First-principles data

1. PbDyCuSe3 in Pnma, no. 62: r2SCAN meta-GGA electron mass (along b) 0.46 m_e, electron mass (along c) 0.47 m_e, electron mass (along a) 1.8 m_e
2. InGeIrO6 in P-31c, no. 163: r2SCAN meta-GGA electron mass (in the ab plane) 0.88 m_e, electron mass (along c) 41 m_e
3. Rb3UI2Br6 in C2/m, no. 12: r2SCAN+U electron mass (at 5° from [10−1]) 14 m_e
4. Ba4AsPCl2 in P2/m, no. 10: r2SCAN+rVV10 electron mass (at 7° from the normal to the ab plane) 0.45 m_e, electron mass (at 7° from a) 0.48 m_e, electron mass (along b) 0.49 m_e